At the HSE level, Mg_Ge in zincblende Ge0.5Si0.5 (space group F-43m, cubic) (neutral defect with 2 unpaired electrons, host modeled as ordered) (remark: rough, as its electronic state depends on the k-points) shows a shortest Mg–Si interatomic distance of 2.54 Å, a Mg–Si stretching force constant for the nearest Si atom of 5.6 eV/Å², a 2nd to 4th shortest Mg–Si interatomic distance of 2.56 Å and a Mg–Si stretching force constant for the 2nd to 4th nearest Si atoms of 4.3 eV/Å².